Formula & Space group & Method & Result & experimental value \\
\hline
vanadyl phosphate & P2$_{1}$/c & DFT (r2SCAN) & nearest neighbours (P–O) 1.52 Å; nearest neighbours (V–O) 1.57 Å & - \\
Cs$_{2}$Ce$_{2}$SnSe$_{6}$ & C2/m & r2SCAN + spin-orbit coupling & r2SCAN gap with the coupling 0.43 eV & - \\
copper(II) tantalate & Imm2 & hybrid DFT (HSE06) & theoretical band gap 3.54 eV & CuTa2O6 (phase not stated): band gap = 2.4 eV (approximate) \\
C$_{10}$H$_{15}$As$_{5}$Cu$_{2}$FeI$_{2}$ & P$\bar{1}$ & r2SCAN+rVV10 & band centre from the valence band top (filled shells, As 4s) -10.19 eV; electrons per atom (filled shells, As 4p) 3.3; electrons per atom (filled shells, H 1s) 0.7; band centre from the valence band top (filled shells, H 1s) -5.83 eV; electrons per atom (filled shells, I 5p) 5.5; band centre from the valence band top (filled shells, I 5p) -2.50 eV & - \\